Computed values

According to HSE06, Mn3Rb2S4 in No. 8 has an E_g (HSE06) of 2.84 eV. As measured, HNiO2 (phase not stated) has an optical gap of 1.75 eV (approximate, n-type, charged electrode material, optical absorption). At the HSE06 level, β-HNiO2 shows an E_g (HSE06) of 1.76 eV. At the HSE06 level, Ba2FeO6W in No. 187 shows an E_g (HSE06) of 1.15 eV. According to HSE06, AgCs2F6Ni in No. 139 has an E_g (HSE06) of 1.57 eV. At the HSE06 level, BaNi2O2 in No. 141 shows an E_g (HSE06) of 1.95 eV. According to HSE06, Ag2BiLiNiO5 in No. 12 has an E_g (HSE06) of 1.23 eV. According to HSE06, Mn3O6Ti in No. 146 has an E_g (HSE06) of 1.97 eV. According to HSE06, Li9Mn4O16Ti3 in No. 146 has an E_g (HSE06) of 1.32 eV. At the HSE06 level, Ge2MgMn2Sr in No. 129 shows an E_g (HSE06) of 0.00 eV. According to HSE06, CdMnO2 in R-3m has an E_g (HSE06) of 1.03 eV. According to HSE06, EuF6Si in No. 166 has an E_g (HSE06) of 4.66 eV. At the HSE06 level, alpha-Cl3Mo shows an E_g (HSE06) of 3.57 eV.